DFT results

When Rh at the Si position in beta-Si3N4 (defects of charge +1 at 1×10²⁰ cm⁻³, no scattering by free electrons or holes, mean over crystal directions) is calculated with HSE06 (partly with r2SCAN force constants) + T-matrix and Boltzmann transport (remark: the same calculation in r2SCAN missed its lab check on dopants that give free carriers; the defect's scattering is probably a little low; may not be converged in the phonon mesh; this method makes the pure crystal's conductivity far too high), the lattice thermal conductivity at 200 K is 82.0 W/(m K), the lattice thermal conductivity at 400 K is 51.7 W/(m K) and the lattice thermal conductivity at 600 K is 39.1 W/(m K).
We ran PBEsol (partly with r2SCAN force constants) + T-matrix and Boltzmann transport on Gd at the Zn position in ZnInGaO4 (R3m, No. 160) (ordered cell, q = +1, no phonon-electron scattering, n_def = 1e20 cm⁻³, isotropic average) (remark: the same calculation in r2SCAN missed its lab check on dopants that give free carriers; the defect's scattering is probably a little low; the real, disordered material conducts heat much less well) and found that its lattice thermal conductivity at 200 K is 23.7 W/(m K), its lattice thermal conductivity at 400 K is 11.7 W/(m K) and its lattice thermal conductivity at 600 K is 8.02 W/(m K).
We ran HSE06 (partly with r2SCAN force constants) + T-matrix and Boltzmann transport on Sc at the In position in bixbyite In2O3 (1 × 10²⁰ cm⁻³ defects in the +2 charge state on C2 indium sites, excluding phonon scattering by free carriers) (remark: the same calculation in r2SCAN missed its lab check on dopants that give free carriers; the defect's scattering is probably a little low) and found that its lattice thermal conductivity at 200 K is 18.3 W/(m K), its lattice thermal conductivity at 400 K is 8.50 W/(m K) and its lattice thermal conductivity at 600 K is 5.85 W/(m K).